DFT results

La₂In₂Se₅S in No. 8 by vdW-DF3-opt2 → hole effective mass mh* harmonically averaged over directions 0.601 m_e
Au₂InGaTe₄ in No. 1 by TM (remark: doubtful: the gap is so narrow that the bands may be inverted) → hole effective mass mh* harmonically averaged over directions 0.682 m_e